Q: What does HSE06 give for a (110)-oriented surface of Au4 Ca3 Ge2 (No. 12) (film thickness 8.2 Å)?
A: The mean density of states in a window of roughly ±0.2 eV centred on EF is 0.272 states/eV per atom.

Task: estimate the r²SCAN result for the point defect Y_Sn in Cu3 Sn1 (No. 194) (1 of 6 replaced).
Answer: mean density of states in a window of roughly ±0.4 eV centred on EF 0.284 states/eV per atom

Task: estimate the BEEF-vdW result for a (11-20)-oriented surface of C1 N1 Ta1 Ti1 (No. 160) (film thickness 9.2 Å) (remark: doubtful).
Answer: mean density of states in a window of roughly ±0.2 eV centred on EF 0.330 states/eV per atom

Q: What does r2SCAN+rVV10 give for a 2D form of In2 S3 Si1 (No. 2) (2-layer stack)?
A: The ionization potential is 5.1 eV.